DFT results

saddle point for the gas-phase Co(CH2CHCH2)(CO)3 + TiCl4 → CoCl(CO)3 + Ti(CH2CHCH2)Cl3 ligand-exchange reaction, singlet path, step 2 of 2 | ωB97X-D3(BJ) | Co–C distance (bond broken in the reaction): 3.07 angstrom | Co–C Mayer BO (bond cleaved in the reaction): 0.11 | Ti–Cl distance (bond broken in the reaction): 2.49 angstrom | Ti–Cl Mayer BO (bond cleaved in the reaction): 0.54 | Co–Cl distance (bond formed in the reaction): 2.24 angstrom | Mayer bond order of the new Co–Cl bond made by the reaction: 0.65